Computed values

compound & symmetry & case & functional & net spin moment [Bohr magnetons per atom] \\
\hline
FePd2Au (110) & P4/mmm & 5.9 Å film & BLYP & 0.95 \\
RbUAuTe3 & Cmcm & - & GGA-PBEsol & 0.33 \\
GdCu2In & Fm-3m & (110) surface, 9.3 Å film & PBEsol+SOC & 1.79 \\
Mn3B2 & P4/mbm & - & HISS & 1.84 \\
MgVI4 & P2/m & 2D form, 1 layer & LDA & 0.50 \\
Pt2NiZn & I4/mmm & - & r²SCAN & 0.34 \\
FeCo3Pd2 (11-20) & P3m1 & 6.5 Å film & LDA & 1.46 \\
SrMnZrN3 & - & (110)-oriented film, about 9 Å thick (on the ordered crystal's own axes), with Ba for the outermost Sr & HSE & 0.28 \\
SrPdMnGe2 (100) & I-4m2 & 6.4 Å film & HSE & 0.78 \\
VO2 & I4/m & - & HSE & 0.33 \\
AgNiO2 (001) & C2/c & 7.4 Å film & r²SCAN & 0.25 \\
Fe3Pt4Ni2 & C2/m & - & r2SCAN+rVV10 & 1.40 \\
MgMnGe & - & (100)-oriented film, about 8 Å thick, with Ga for the outermost Mg & r²SCAN & 0.99 \\
Ni5Si (001) & Pmmn & 9.8 Å film & WC & 0.16 \\
Cd4FeOTe4 & I-4 & - & HSE & 0.40 \\
Pt2NiAg & P4/mmm & - & r2SCAN-L & 0.35 \\